Simulation summary

Crystal, Symmetry, System, Theory, Remark, Result
Hf2TiNbSi8, C222, "neutral vacancy on the Si sublattice (next to 2 Hf, 9 Si and 3 Ti), 36-atom cell, from the pure elements", PBEsol, -, defect formation enthalpy ΔHf 2.62 eV
VSCl, C2/m, "two-dimensional (2D) nanosheet, 2 layers", r²SCAN+D3(BJ), -, ionisation energy 5.81 eV
YBiSe(100) slab, P4/nmm, 6.3 Å film, HSE06, -, work function φ 4.58 eV
Sr6SeTe5, C2/m, -, r²SCAN+SOC, doubtful: it includes the strain energy of another functional's geometry, heat of formation -2.08 eV/atom
NaMnSi2O6, C2/c, -, r2SCAN, -, largest local magnetic moment (spin contribution) 3.447 μB
BaAg6P2, P4/mmm, "substitutional La on the Ba site, 1 in 4", SG4, -, D(E) averaged from about 0.4 eV below to about 0.4 eV above EF 0.327 states/eV per atom
Cs2TeI4, I4/mmm, "substitutional Sb on the Te site, 1 in 4", optB88-vdW, doubtful: it includes the strain energy of another functional's geometry, ΔE_sub -0.02 eV
Sc4AsTe4(010) slab, C2/m, 8.0 Å film, HSE06, -, work function φ 3.88 eV
Ba2ZrTiN4, P4mm, "neutral Zr-on-Ba antisite (14-fold site), 32-atom cell", PBEsol, "doubtful: the moment doesn't fit the electron count, so bands are partly filled on this k-mesh", net spin magnetic moment per cell 0.547 μB; largest local magnetic moment (spin contribution) 0.061 μB
silicon carbide (SiC), Cm, -, PBEsol, -, smallest interatomic separation 1.621 Å
Cs2Sr2AsBi, P4mm, "Ge substituting for Bi, 1 in 4", HSE06, -, ΔE_sub 2.19 eV
Au8Ga2Sb, C2/m, -, PBEsol, -, D(E) averaged from about 0.4 eV below to about 0.4 eV above EF 0.296 states/eV per atom